Simulation summary

At the rev-vdW-DF2 level, an ordered monolayer of the alcohol C8H18O (R-OH → RO* + ½ H2, R = octyl) on bare Cu(100) (3.94 molecules per nm², 1 per cell) (remark: this kind of calculation missed its lab check) shows a monolayer thickness d between the uppermost atoms of the uncoated substrate and of the molecules, neglecting H of 9.0 angstrom.

At the rev-vdW-DF2 level, an ordered monolayer of the thiol C12H26S (R-SH → RS* + ½ H2, R = dodecyl) on unfunctionalized ZrN(100) (4.77 molecules per square nanometre, with 1 in the computational cell) (remark: this kind of calculation missed its lab check) shows a monolayer thickness d between the uppermost atoms of the uncoated substrate and of the molecules, neglecting H of 15.7 angstrom.